Ge(111) surface with each topmost Ge atom bonded to one H atom, etch step (*Ge)Ge(OH)3 + H2O(g) → *GeH + Ge(OH)4(g) (H2O breaking the last Ge-Ge back bond), simulation box with 1.25 nm² in-plane area by transition-state theory on r2SCAN+rVV10 (remark: this method missed its lab check on barriers) -> common logarithm of the rate in s⁻¹ per empty site for crossing the barrier from the gas at 1 Torr and 25 °C -19.6, common logarithm of the rate in s⁻¹ per empty site for crossing the barrier from the gas at 1 Torr and 250 °C -10.4, common logarithm of the rate in s⁻¹ per empty site for crossing the barrier from the gas at 1 Torr and 600 °C -5.4, log₁₀[k(25 °C)/s⁻¹] for reaction from the adsorbed complex -16.8, log₁₀[k(250 °C)/s⁻¹] for reaction from the adsorbed complex -4.4, log₁₀[k(600 °C)/s⁻¹] for reaction from the adsorbed complex 2.2
SiO2(101) (α-cristobalite, 4.9 single silanols/nm²), reaction O-Ge(OEt)3* + NH3 → O-Ge(NH2)(OEt)2* + EtOH (co-reactant's ligand exchange; following O-H* + Ge(OEt)4 → O-Ge(OEt)3* + EtOH; the grafted Ge is bonded to one O of the surface), simulation box cross-sectional area: 1.63 nm2 by transition-state theory on HSE06-D3(BJ)//r2SCAN+rVV10 (remark: r2SCAN+rVV10 missed its lab check on barriers; a higher saddle may lie on the way; the products lie above the transition state) -> log_10 r for barrier crossing from the gas phase (r in s⁻¹ per unoccupied site, p = 1 Torr, T = 100 °C) -1.3, log_10 r for barrier crossing from the gas phase (r in s⁻¹ per unoccupied site, p = 1 Torr, T = 200 °C) -0.9, log_10 r for barrier crossing from the gas phase (r in s⁻¹ per unoccupied site, p = 1 Torr, T = 300 °C) -0.6, log_10 r for barrier crossing from the gas phase (r in s⁻¹ per unoccupied site, p = 1 Torr, T = 400 °C) -0.4, log10(kf/s⁻¹) at 100 °C starting from the adsorbed pre-reaction complex 0.3, log10(kf/s⁻¹) at 200 °C starting from the adsorbed pre-reaction complex 2.6
amorphous AlOF model, ligand transfer F* + GeCl4 → Cl* + GeFCl3, which hands Cl to a top Al atom (originally bonded to 4 F and 2 O), periodic surface cell, 1.39 nm² in area by transition-state theory on r2SCAN+rVV10 (remark: this method missed its lab check on barriers; one site of one small amorphous model; the starting site has a lower form) -> log10 of the pseudo-first-order rate constant in s⁻¹ per free site, from the gas at 1 Torr and 150 °C -4.5, log10 of the pseudo-first-order rate constant in s⁻¹ per free site, from the gas at 1 Torr and 250 °C -3.5, log10 of the pseudo-first-order rate constant in s⁻¹ per free site, from the gas at 1 Torr and 350 °C -2.8, log10 of the rate coefficient in s⁻¹ for crossing the activation barrier from the adsorbed state, 150 °C 0.9, log10 of the rate coefficient in s⁻¹ for crossing the activation barrier from the adsorbed state, 250 °C 3.0, log10 of the rate coefficient in s⁻¹ for crossing the activation barrier from the adsorbed state, 350 °C 4.3
bare GaAs(110) surface, reaction CCl4(g) → CCl3* + Cl* (dissociative adsorption; CCl3 goes to the As atom and Cl to the Ga atom) at two top atoms that face each other across a trough (bare Ga and bare As), slab model with a 1.35 nm² lateral cell by transition-state theory on rev-vdW-DF2//r2SCAN+rVV10 (remark: r2SCAN+rVV10 missed its lab check on barriers; its electronic state is in doubt; the path was followed in a higher electronic state) -> lg(r/s⁻¹) per free surface site, gas → TS, 1 Torr, 400 °C 1.8, lg(r/s⁻¹) per free surface site, gas → TS, 1 Torr, 550 °C 2.0, lg(r/s⁻¹) per free surface site, gas → TS, 1 Torr, 700 °C 2.1, lg(k/s⁻¹), adsorbed state → TS, at 400 °C 9.8, lg(k/s⁻¹), adsorbed state → TS, at 550 °C 10.4, lg(k/s⁻¹), adsorbed state → TS, at 700 °C 10.8
GaN(0001) with three NH2 and one NH3 per four top-layer Ga atoms, one on each, etch step *Ga + *NH2 + HI(g) → *Ga-I + NH3(g) (HI turning NH2 into NH3), periodic surface cell, 1.05 nm² in area by transition-state theory on HSE06-D3(BJ)//r2SCAN+rVV10 (remark: not checked against measurements; a higher saddle may lie on the way; the polar slab has an unscreened field; the saddle covers only a later part of the step; the saddle may be that of another motion) -> log10 of the pseudo-first-order rate constant in s⁻¹ per free site, from the gas at 1 Torr and 25 °C 0.7, log10 of the pseudo-first-order rate constant in s⁻¹ per free site, from the gas at 1 Torr and 250 °C 0.8, log10 of the pseudo-first-order rate constant in s⁻¹ per free site, from the gas at 1 Torr and 600 °C 0.9, log10 of the rate constant for crossing the barrier from the initial state, in s⁻¹, at 25 °C -7.6, log10 of the rate constant for crossing the barrier from the initial state, in s⁻¹, at 250 °C 0.8, log10 of the rate constant for crossing the barrier from the initial state, in s⁻¹, at 600 °C 5.2
Si(100)-2×1 with the dangling bond of every dimer atom saturated by one H, etch step H2O2(g) → H2O (near the surface, with no covalent bond to it) + O (on the site's neighbour Si and a further Si), with the surface's Si-Si and As-Si parted (the first reaction of H2O2 near the Si-Si back bond of (*Si)2(*SiH)SiH; doped with As; As in place of a subsurface Si, two bonds from the site), simulation box with 1.18 nm² in-plane area by transition-state theory on RPBE//r2SCAN+rVV10 (remark: r2SCAN+rVV10 missed its lab check on barriers; a state is metallic, and so sensitive to the k-mesh; another bond may react more easily; for very heavy doping, and the dopant's effect is uncertain by about 0.1 eV) -> common logarithm of the rate in s⁻¹ per empty site for crossing the barrier from the gas at 1 Torr and 25 °C -1.3, common logarithm of the rate in s⁻¹ per empty site for crossing the barrier from the gas at 1 Torr and 250 °C 0.9, common logarithm of the rate in s⁻¹ per empty site for crossing the barrier from the gas at 1 Torr and 600 °C 2.3
H-terminated diamond(111), one H per top-layer C atom, etch step (*C)3CH + HCl(g) → (*C)3CCl + H2(g) (HCl replacing H), simulation box with 0.88 nm² in-plane area by transition-state theory on HSE06-D3(BJ)//r2SCAN+rVV10 with a CCSD(T) cluster correction (remark: r2SCAN+rVV10 missed its lab check on barriers; the saddle may be that of another motion) -> common logarithm of the rate in s⁻¹ per empty site for crossing the barrier from the gas at 1 Torr and 25 °C -50.2, common logarithm of the rate in s⁻¹ per empty site for crossing the barrier from the gas at 1 Torr and 250 °C -26.5, common logarithm of the rate in s⁻¹ per empty site for crossing the barrier from the gas at 1 Torr and 600 °C -13.7, log₁₀[k(25 °C)/s⁻¹] for reaction from the adsorbed complex -44.3, log₁₀[k(250 °C)/s⁻¹] for reaction from the adsorbed complex -19.9
Ge(001) surface with a 2×1 surface unit cell and Cl termination, reaction GeH4(g) + Cl* → GeH3* + HCl(g) (exchange with a surface group; the two bonds swap partners) at a surface Sn atom next to Ge, slab model with a 2.56 nm² lateral cell by transition-state theory on HSE06-D3(BJ)//r2SCAN+rVV10 (remark: not checked against measurements) -> lg(r/s⁻¹) per free surface site, gas → TS, 1 Torr, 300 °C -8.2, lg(r/s⁻¹) per free surface site, gas → TS, 1 Torr, 400 °C -6.5, lg(r/s⁻¹) per free surface site, gas → TS, 1 Torr, 500 °C -5.2, lg(k/s⁻¹), adsorbed state → TS, at 300 °C -0.1, lg(k/s⁻¹), adsorbed state → TS, at 400 °C 1.8